Simulation summary

| Compound | Symmetry | Case | Method | Result |
|---|---|---|---|---|
| ordered YSi1.5Ge1.5 | Amm2 | 1 + 1 superlattice | DFT-PBEsol | formation energy per atom -0.48 eV per atom |
| NiCoPt4 | P4/mmm | 1 + 1 superlattice | DFT-r2SCAN | computed energy band gap 0.00 eV |
| RhIn2 | P4/mmm | - | SevenNet-0 (machine-learned potential) | volume 21.8 Å3/atom |
| TlZn2Nb | P4/mmm | - | DFT-PBEsol | DOS within ~0.4 eV of E_F 0.309 states/eV per atom |
| Cu6PtNiIrCo | P1 | 2 + 2 superlattice | PET-OMat-S (machine-learned potential) | bulk modulus B 173 GPa |
| SnPbBi2O4Cl2 | Amm2 | - | DFT-PBEsol | volume 18.6 Å3/atom |
| IrRuGaTi | P3m1 | 3 + 3 superlattice | DFT-r2SCAN | formation energy per atom -0.77 eV per atom |
| Ag2Zn2FeHf | P-4m2 | 2 + 2 superlattice | PBEsol+DMFT | largest persistent d-electron local moment in the paramagnet 1.946 μ_B; maximum equal-time d-shell moment 2.386 μ_B; quasiparticle mass enhancement factor m*/m_b 4.123 |